* α-Ga₄GeO₈: DD-r²SCANH calculated energy band gap 5.69 eV
* HfNbSe₂Te₂ (space group P-3m1): rVV10 E_f -0.70 eV per atom
* ordered MgGe₀.₅Si₀.₅N₂ (space group I-4): r²SCAN+D3(BJ)-ATM ε(0) 8.5
* Zr6FeIn2 (space group P-62m): HSE06 calculated energy band gap 0.00 eV